Simulation summary

* Mo3Cr3Si2 (R32), +3% uniaxial strain along [0001]: CHGNet 0.3.0 (machine-learned potential) strain energy 5.554 meV/atom, uniaxial stress σ (positive in tension) 4.505 GPa